Calculated properties

crystal	space group	system	method	remark	result
am-In2O3	-	O atom (bonded to 4 In at 2.18 to 2.37 Å), undefected host, quenched structure no. 4	r²SCAN with semicore states	such values missed their lab check; a learned potential made the glass	¹⁷O C_Q 3.42 MHz
Al	Fm-3m, #225	Mo_Al + H_i defect complex, periodic simulation cell of 108 sites	RPBE on rescaled r²SCAN geometries	not checked against measurements; takes r2SCAN's k-mesh correction, which is too large for this functional; only an order of magnitude, with no vibrational entropy	log10 of the equilibrium association constant K = [XY]/([X][Y]) in dilute solution at 100 °C (pair and free-solute concentrations per host atom) 2.9; log10 of the equilibrium association constant K = [XY]/([X][Y]) in dilute solution at 400 °C (pair and free-solute concentrations per host atom) 2.0
single Re atom on freestanding monolayer h-BN with a tetravacancy (one B and its three nearest neighbours missing)	-	-	rev-vdW-DF2 on r²SCAN+rVV10 geometries	the same calculation in r2SCAN+rVV10 missed its lab check; the path didn't fully converge; a second code binds it more weakly	energy of the transition state for crossing the sheet, with the free atom as zero -3.30 eV
Sc-substituted wurtzite AlN (33.3% of all cation sites) with neighboring c-plane cation layers filled one by one	-	relaxed lattice, Al32Sc16N48 simulation cell	r2SCAN	-	open-circuit longitudinal sound velocity along the c axis 9.40 km s⁻¹
HfO2 on Si(001)	-	O atom (bonded to 2 Si at 1.64 Å with an angle of 157°; 1.6 Å from the defect's centre; 0.2 Å into the Si from the interface) at a Si dangling bond (backed by two Si and one O) (charge 0; spin moment 1 μB; 0.6 Å into the Si from the interface) in a stack	PBEsol ΔSCF on HSE06 geometries	atoms' shifts narrowly missed their lab check; one small model of the interface; the mean of any spin-split line; includes this model's interface dipole	oxygen 1s binding energy minus its average over the interior of the amorphous HfO2 lacking the defect 0.51 eV
ZrF4 (β polymorph), (-111) surface	-	reaction Zr* + 4 F* + Si(CH3)3(OCH3)(g) → Zr vacancy + ZrF3(OCH3)(g) + SiF(CH3)3(g) at a top Zr atom (originally bonded to 6 F), surface area of 1.80 nm² per cell	r²SCAN+rVV10	this method missed its lab check on which materials etch	energy of the overall reaction per atom removed 2.58 eV
reaction SiN(CH3)2* → N(CH3)2* + Si* on Si-terminated IrSi(011) (axes b < a < c)	-	-	harmonic transition-state theory on r²SCAN+rVV10//rev-vdW-DF2	the same calculation in rev-vdW-DF2 missed its lab check on barriers	200 °C forward rate constant, log10(k/s⁻¹) 10.9; 300 °C forward rate constant, log10(k/s⁻¹) 11.3; 400 °C forward rate constant, log10(k/s⁻¹) 11.6; log10 of the site-normalized backward rate constant in s⁻¹ at unit coverages, 300 °C 10.4
Cu3Au-type ZrIr3	-	DFT-r2SCAN optimised crystal structure	r²SCAN+SOC + Boltzmann transport with a constant relaxation time	the same calculation in r2SCAN missed its lab check on Hall coefficients for a constant mean free path	normal Hall coefficient at 295 K (low field, negative for n-type conduction) 2.32 ×10⁻¹⁰ m³/C